compound, symmetry, functional, remark, result
Ca3GeI2, "C2/m, monoclinic", r²SCAN+rVV10, -, shear modulus μ 17 GPa; elastic modulus (E) 41 GPa
SnZnCu2Te2Se2, "C2, monoclinic", r²SCAN+rVV10, 35% if the elements aren't told apart, relative area of the most exposed facet family in the Wulff construction 19 %
Zr7HfSi10Se2, "Amm2, orthorhombic", DFT (r2SCAN), -, E_compound − E_competing phases 9 meV per atom; N(E_F) 0.26 per eV per atom
CoNi3Si4, P21/m, DFT (r2SCAN), -, K_0 190 GPa
Be3MgTe2Se2, "Pmn21, orthorhombic", r²SCAN+rVV10, -, formation energy per atom -0.79 eV per atom
Hg36O38, "P1, triclinic", hybrid DFT (HSE06), -, V/N 18.5 Å³ per atom
PtMg2O4, "I-42d, tetragonal", DFT (r2SCAN), -, formation energy per atom -2.01 eV per atom
Ga3InSb3As, "R3m, rhombohedral", r²SCAN+rVV10, -, theoretical density 5.59 g/cm^3; E_compound − E_competing phases 15 meV per atom; cohesive energy of the solid 3.15 eV per atom
SmLaCs2S4, "Pmma, orthorhombic", DFT (r2SCAN), -, V/N 31.6 Å³ per atom
Rh4Co3Ge, "I4/mmm, tetragonal", DFT (r2SCAN), -, site magnetic moment (max.) 2.30 μB; magnetic polarization J 1.03 T; magnitude of the spin polarization at the Fermi level 57 %; energetic preference for ferromagnetism over the lowest-lying alternative ordering 64 meV per magnetic atom
CoThAsN, "P4/nmm, tetragonal", DFT (r2SCAN), -, V/N 17.1 Å³ per atom
InRbO2, "C2/c, monoclinic", hybrid DFT (HSE06), -, theoretical E_g 3.25 eV
Au2Na4Se, "I4/mmm, tetragonal", hybrid DFT (HSE06), -, theoretical E_g 0.00 eV
Mg8Cd15Zn8PdO32, C2/m, r²SCANh, -, theoretical E_g 1.09 eV
AlCo2Si3, "Pn-3m, cubic", DFT (r2SCAN), -, K_0 177 GPa
Rb2La2Ti3O10, P21/c, DFT (r2SCAN), -, theoretical density 5.38 g/cm^3; E_compound − E_competing phases -28 meV per atom; cohesive energy of the solid 6.36 eV per atom